Task: estimate the r2SCAN with broken-symmetry determinants result for the neutral OV center in 3C-SiC with three side Ge atoms under (−2, −2, 0)% strain.
Answer: energy of the S = 0 state relative to the S = 1 state 0.23 eV